Formula & Symmetry & Case & Functional & Remark & Result \\
\hline
initial transition state for cleaving the Si-Si bond of Si(OH)$_{3}$-SiF$_{3}$ (cluster model of Si) with aqueous F⁻ & - & 3 further explicit waters, etchant at 1 mol/L, associative path; at this point: Si-F forms & ωB97M-V/SMD//B3LYP-D4 & - & Si(central)–Si(leaving) Wiberg index 0.81; central Si atomic charge (IAO) 1.50 e; IAO charge on the leaving Si 1.59 e; WBI of the forming Si–F bond 0.14 \\
m-ZrO$_{2}$ & - & tin atom occupying a zirconium lattice site (SnZr), μ$_{tot}$(q = -1) = 1 μB, μ$_{tot}$(q = -2) = 0 μB & DFT (r2SCAN) & one charge is never the lowest (negative U); such energies were too low in their lab check & vertical photoionization energy for electron emission from charge state -2 1.71 eV \\
Ru(0001) with 0.25 ML of O in hcp hollows, (2×2) & - & band of the umbrella of CH3 bonded to Al and Ru (one mode per cell) at the reacting site after the step AlMe3 → AlMe2* + Me*, lateral cell size 1.0 nm² & rev-vdW-DF2 & not checked against measurements; the product may have lower forms & IR intensity per cell from the dynamic dipole normal to the surface 0.7 km/mol \\
1,5-cyclooctadiene ligand loss from PtO(cod)* on Pt(111), leaving PtO* and cod* on the surface & - & cod: 1,5-cyclooctadiene & harmonic transition-state theory on r2SCAN+rVV10//rev-vdW-DF2 & the same calculation in rev-vdW-DF2 missed its lab check on barriers; a much lower path may exist; DFT didn't follow the whole path & log10 of the rate constant of the forward reaction in s⁻¹ at 200 °C -5.5; log10 of the rate constant of the forward reaction in s⁻¹ at 300 °C -2.3; log10 of the rate constant of the forward reaction in s⁻¹ at 400 °C -0.1; log10 of the reverse rate coefficient in s⁻¹ per surface site at 300 °C, for unit coverages of the reacting species 2.6 \\
AlN & - & magnesium–vacancy complex (MgAl–VAl), charge -1, spin 3/2, about Cs symmetry, nucleus: Al with 4 N at 1.86 to 1.89 Å, 5.01 Å from the atom with the most spin, mean of 2 alike & hybrid DFT (HSE06) & the isotropic part lacks core polarization & isotropic component of the aluminum-27 hyperfine interaction -9.18 MHz; b(²⁷Al) = (A$_{∥}$ − A$_{iso}$)/2 0.36 MHz \\
an O vacancy near the interface of amorphous SiO2 on β-Ga2O3(-201) & - & 5.1 Å into the amorphous SiO2 from interface 1, total charge +1, reaction: Si-H-Si → Si-Si + H on a nearby anion & r2SCAN + transition-state theory with a kT/h prefactor & one path at one site in one model; the products have a lower arrangement; not checked against measurements & zero-point-corrected log10 of the reverse reaction rate in s⁻¹ at 125 °C -5.5; zero-point-corrected log10 of the reverse reaction rate in s⁻¹ at 400 °C 2.3 \\
clean (001)-oriented C54 TiSi$_{2}$ surface & - & surface Si atom (bonded to 2 Si and 3 Ti, and to C of the adsorbate; 0.1 Å below the adsorbate-free surface's top heavy atom; one of 2 alike) beside intact adsorbed CF2, coverage 0.64 × 10¹⁴ cm⁻² & r2SCAN on r2SCAN+rVV10 geometries & the thin slab distorts; the surface is metastable, as it has a lower form; at best metastable, as a reacted form is lower & Bader charge on Si in the ground state 0.10 e; Bader charge of Si with the core hole (hole charge included) -0.61 e \\
hydroxylated monoclinic HfO2(001), with 7.6 bridging OH per nm², then modified (OH replaced by Br: 0.9 per nm²) & - & recoil ejection of HfBr from the surface, entire HfBr fragment knocked perpendicularly away from the surface, initially held by 6 Hf–O bonds with its Hf atom 2.44 Å lower than the highest atom, lateral cell area 1.06 nm², 0 K & r2SCAN molecular dynamics & not checked against measurements; may be off, as the trajectory didn't conserve energy well & estimated kinetic energy of outward center-of-mass motion of escaped HfBr(OH)$_{3}$ for a recoil of 17 eV 1.15 eV \\
Ni3Si & Pm-3m & Ag migration by the vacancy mechanism, on Ni's site, paired with a vacancy of Ni & RPBE on r2SCAN geometries & not checked against measurements & impurity–vacancy binding energy (positive if attractive) 0.34 eV \\
extra Sn atom in organosilicate glass (SiCOH) with one methyl group to each Si & - & lowest-energy site per supercell, averaged over supercells & HSE06 on r2SCAN geometries & not checked against measurements; the glass is a bond-switching model & E(+2/+1) - E$_{VBM}$ 2.24 eV; E(+1/0) - E$_{VBM}$ 3.07 eV \\
the reaction Si3H8* + Cl* → SiH3SiH2SiH2* + HCl* on Si-terminated tetragonal MoSi2(112) precovered with 8.1 Cl per nm² & - & 1.24 nm² cell & rev-vdW-DF2 & this method missed its lab check on clean surfaces' barriers; the layer has a lower arrangement that the search missed; the barrier may be too high, as the path starts above the reactants' lowest state; the surface itself rearranges; the layer rearranges into a higher form than its reference, and a lower one may exist; may include a further rebuilding of the surface & coverage-induced shift of the transition-state energy from its clean-surface value, both relative to the gas phase 1.90 eV \\
the reactant complex of the gas-phase protolysis BCl(OH)2 + H2O → B(OH)3 + HCl & - & singlet & ωB97X-D3(BJ) & - & interatomic distance R(B-Cl) for the bond cleaved during the reaction 1.79 Å; MBO(B–Cl) for the bond broken during the reaction 1.13; interatomic distance R(H-O) for the bond cleaved during the reaction 0.97 Å; MBO(H–O) for the bond broken during the reaction 0.97; B–O distance (bond formed in the reaction) 3.41 Å; Mayer bond order (MBO) of the B–O bond created during the reaction 0.00 \\
single Ta adatom on β-Si3N4(10-10) with 4.5 NH2 and 4.5 NH per nm² & - & without surface reaction & HSE06+D3(BJ)//r2SCAN+rVV10 & the same calculation in r2SCAN+rVV10 missed its lab check & energy gain on adsorption of an isolated atom, E(slab) + E(free atom) − E(adatom/slab) 1.90 eV \\
bixbyite In2O3 & Ia-3 & Ga on In's site next to Zn on In's site, charge 0, spin 1/2, on the In site with 6 O at a mean 2.18 Å and the In site with 6 O at a mean 2.19 Å, about C1 symmetry, nucleus: In with 6 O at 2.13 to 2.27 Å, 4.83 Å from the atom with the most spin & hybrid DFT (HSE06) & a lower, rearranged state exists & spin density integrated over the atom's Voronoi cell 0.000 electrons; s-orbital spin population in the atom's PAW sphere -0.001 electrons; d contribution to the site's PAW-sphere spin magnetisation 0.001 electrons \\
aqueous cleavage of the Si-N bond of Si(OPO(OH)2)(OH)2-NHSiH3 (a cluster model of nitride in phosphoric acid) by H3PO4 with H3O⁺ & - & associative alternative to the most favorable pathway found, 1 M etchant as a preformed complex, 3 added explicit waters & PBE0-D3(BJ)/SMD//B3LYP-D4 & this method missed its lab check; ωB97M-V's Si-N barriers are far below those from measured etch rates & effective activation Gibbs energy at 25 °C (maximum rise above the lowest preceding minimum, reactants included) 31.0 kJ/mol \\
α-cristobalite SiO$_{2}$(101) slab terminated with F at an areal density of 4.9 nm⁻² & - & etch step (*O)SiF3 + ClF3(g) → *OClF2 + SiF4(g) (ClF3 breaking the last Si-O back bond; once the site has reacted with 2 HF), periodic slab with a lateral area of 1.63 nm² & HSE06-D3(BJ)//r2SCAN+rVV10 with a ωB97M-V cluster correction & not checked against measurements & pre-reaction adsorption energy (negative = favorable) -0.38 eV \\